Calculated properties

Formula  Case  Method  Remark  B 1s binding energy (referenced to the Fermi level, calibrated to one measured line) [eV]
bare CoSi2(111), ending in a Si-Co-Si trilayer  B atom (bonded to 3 H, and to Si and Co of the surface) of intact adsorbed BH3, coverage 0.91 per nm²  r2SCAN ΔSCF on r2SCAN+rVV10 geometries  its lab check passed, but had no case like this  187.16
bare Cu(100)  B atom (bonded to 3 Cl, and to 2 Cu of the surface) of intact adsorbed BCl3, coverage 0.99 per nm²  PBEsol ΔSCF on r2SCAN+rVV10 geometries  its lab check passed, but had no case like this  191.53